(010)-oriented NiCoRu surface (space group P21/m, No. 11), 5.1 Å thick film
functional: PET-OMat-S (machine-learned potential)
surface energy: 2.50 J/m²